6H-perovskite Ba₃BiRu₂O₉, (001) surface / r²SCAN / valence band maximum below the vacuum level 3.3 eV
Cs₂Te₂ [Pbam], (010) surface / r²SCAN / valence band maximum below the vacuum level 2.9 eV
trigonal BiF₃, (0001) surface / r²SCAN / valence band maximum below the vacuum level 8.6 eV
BaCN₂ [R3̄c], (112̄0) surface / r²SCAN / valence band maximum below the vacuum level 4.2 eV
Y₂Ge₂O₇ [P4₃2₁2], (001) surface / r²SCAN / valence band maximum below the vacuum level 6.0 eV
K₆Si₂O₇ [P2₁/c], (102̄) surface / r²SCAN / valence band maximum below the vacuum level 3.4 eV
RbCuSe₄ [P2₁2₁2₁], (001) surface / r²SCAN+rVV10 / valence band maximum below the vacuum level 4.1 eV
Hg2GeTe4 [I-42m], (101) surface / r²SCAN+rVV10 / valence band maximum below the vacuum level 5.4 eV
Ba₂₄Zr₅ReO₃₆ [P3̄], (112̄0) surface / r²SCAN / valence band maximum below the vacuum level 1.6 eV
KCaAsTe₃ [P2₁/c], (100) surface / r²SCAN+rVV10 / valence band maximum below the vacuum level 4.0 eV
orthorhombic ZnAs, (111) surface / r²SCAN / valence band maximum below the vacuum level 4.6 eV
CdGa4P4S [R3m], (11-20) surface / r²SCAN+rVV10 / valence band maximum below the vacuum level 5.7 eV
Li2(BF4)F [I41/amd], (001) surface / r²SCAN / valence band maximum below the vacuum level 8.0 eV
Na2MoO4 [Fd-3m], (100) surface / r²SCAN / valence band maximum below the vacuum level 6.7 eV
LaDyO₃ [Pnma], (100) surface / r²SCAN (remark: 4f levels left out) / valence band maximum below the vacuum level 5.4 eV
spinel CdAl₂O₄ [Fd3̄m], (311) surface / r²SCAN / valence band maximum below the vacuum level 5.9 eV